[PBEsol] Hf2SiN4 in No. 160: volumetric mass density = 9.196 g/cm^3, average distance from each atom to its closest neighbor = 1.867 Å, lattice parameter a = 6.432 Å, cell parameter along the c axis = 13.34 Å, average distance from the Hf site to the atoms in its nearest-neighbour shell = 2.176 Å
[PBEsol] ZrTiN2 in R-3m, -1.5% biaxial strain in the (0001) plane: average volume per atom = 10.4 Å3/atom
[LDA] LiAg7 in No. 225: VRH Poisson's ratio = 0.350, polycrystalline longitudinal sound velocity = 4.150 km s⁻¹, transverse elastic wave velocity in the polycrystal = 1.991 km s⁻¹, ΘD (elastic) = 266.0 K
[PBEsol+SOC] Ta6WGe7 in No. 12 (remark: doubtful: it includes the strain energy of another functional's geometry): E_f = 0.00 eV/atom
[HSE06@PBE] Mg3CdO4 in No. 221, pressure: 4.5 GPa: calculated band gap = 2.78 eV
[MACE-MPA-0 (machine-learned potential)] W4MoC5 in No. 8, uniaxially strained by -3% along [010]: average volume per atom = 10.1 Å3/atom
[LDA] VCoSi in No. 216: lowest optical phonon frequency at Γ (imaginary shown as negative) = 319.6 1/cm
[MACE-MPA-0 (machine-learned potential)] LiAgTa2O6 in No. 146: bulk modulus K = 112 GPa
[r2SCAN] Pd3Nb2S8 in No. 55, at the lattice parameters of Pd3Nb2Se8: average distance from each atom to its closest neighbor = 2.372 Å, average distance from the S site to the atoms in its nearest-neighbour shell = 2.454 Å
[PBEsol] Ba2ZrTiO6 in No. 123, under uniaxial strain of +1% in the [001] direction, other dimensions fixed (remark: doubtful): electron band mass = 0.67 m₀
[PBEsol] PtAg in P63/mmc: density of states N(E) averaged over approximately EF ± 0.2 eV = 0.394 states/eV per atom, avg. Fermi velocity vF = 8.482 10⁵ m/s, isotropic shear modulus μ (Hill approximation) = 63.82 GPa, Hill-averaged Young's modulus = 172.9 GPa, single-crystal elastic constant C11 = 344.6 GPa, single-crystal elastic constant C12 = 155.0 GPa
[LDA] L11 NiCu, -2% (0001) biaxial strain (remark: doubtful): density of states N(E) averaged over approximately EF ± 0.2 eV = 0.774 states/eV per atom